{"compound": "Ru₄Pb₃Si", "space_group": "R3", "method": "LAK", "formation energy per atom [eV per atom]": 0.33}
{"compound": "HfTa₂C₃", "space_group": "P3̄m1", "method": "rSCAN", "remark": "doubtful: it includes the strain energy of another functional's geometry", "formation energy per atom [eV per atom]": -0.92}
{"compound": "LiAgMn₂O₄", "space_group": "P2/m", "method": "DFT-PBE", "formation energy per atom [eV per atom]": -1.40}
{"compound": "SbSc₃O₆", "space_group": "R3", "method": "SevenNet-l3i5+D3(BJ) (machine-learned potential)", "formation energy per atom [eV per atom]": -2.97}